DFT results

When 575 °C-annealed BP with a BAs content of 40% and germanium doping of 10^16.8 cm⁻³ (growth conditions: 900 °C, anion share 0, 10^−3 bar hydrogen) is calculated with our DFT code (r2SCAN), the log10 of the p-type carrier density in 1/cm³ is 16.74, the log₁₀ solid solubility (cm⁻³) is 18.11 and the supersaturation Δμ is -0.339 eV. When TaReO6 (#148) is calculated with r2SCAN+rVV10, the density is 7.55 g/cm³, the energy relative to competing phases is 29 meV per atom and the crystal binding energy relative to isolated atoms is 6.45 eV per atom. When Sr2CaTeO6 (#148) is calculated with DFT (r2SCAN), the density is 5.22 g/cm³, the energy relative to competing phases is 7 meV per atom and the crystal binding energy relative to isolated atoms is 5.11 eV per atom. When Na2SrCaAs2 (#129) is calculated with hybrid DFT (HSE06), the theoretical lowest direct bandgap is 1.46 eV. When ZnTe doped to 10^19.1 atoms/cm³ with lithium and to 10^19.5 atoms/cm³ with sulfur (grown at 1000 °C, anion share 1) is calculated with VASP (PBEsol), the log10 of the p-type carrier density in 1/cm³ is 19.58, the acceptor ionization energy is 0.0447 eV, the log₁₀(compensating charge density/cm⁻³) is 16.42 and the supersaturation Δμ is -0.322 eV. When Li2PdSb (#216) is calculated with r2SCAN+rVV10, the theoretical band gap Eg is 0.00 eV. When the (0001) surface of hcp Rh (P63/mmc) is calculated with DFT (PBE), the surface energy per unit area is 1.98 J/m². When NaVTeO6 (P-421m) is calculated with r2SCAN+U, the V/N is 11.7 Å3/atom. When Li2Lu2Cu2P3 (#166) is calculated with DFT (r2SCAN), the density is 6.54 g/cm³, the energy relative to competing phases is 80 meV per atom, the crystal binding energy relative to isolated atoms is 4.30 eV per atom and the N(EF) is 0.19 per eV per atom. When Sc3BeBi(110) surface (#221) is calculated with r2SCAN+rVV10, the E_vac − EF is 3.03 eV. We ran r2SCAN (on a learned potential's structures, which DFT didn't relax again where its forces were small, with any size correction from that potential's own relaxations) on Zn3V2O8 (R-3m) (ion: Zn, by: vacancy, directions: 3) and found that its migration barrier Em for 3D Zn diffusion by the vacancy mechanism is 0.83 eV. We ran hybrid DFT (HSE06) on chalcopyrite BeSiAs2 and found that its theoretical band gap Eg is 1.66 eV. When Ca26AgS27 (I4/mmm) is calculated with DFT (r2SCAN), the formation energy from the elements is -2.35 eV per atom. When PtSi53 (#160) is calculated with DFT (r2SCAN), the density is 2.57 g/cm³, the crystal binding energy relative to isolated atoms is 4.68 eV per atom and the N(EF) is 0.117 per eV per atom. We ran DFT (r2SCAN) on Cs4NaGdO4 (#23) and found that its formation energy from the elements is -1.81 eV per atom. When CsBaF3 (#62) is calculated with r2SCAN+rVV10, the net magnetic moment μ is 0.00 Bohr magnetons per atom.